First-principles data

Calculations on Cu3Au(111)/β-NaFeO2-type lithium gallate (010) with r²SCAN+rVV10 yield a vertical distance across the interface of 2.01 angstrom.
With r²SCAN+rVV10, we obtain for Ru(0001) on Sr-ended SrHfO3(010) (orthorhombic perovskite structure) a vertical distance across the interface of 2.36 angstrom.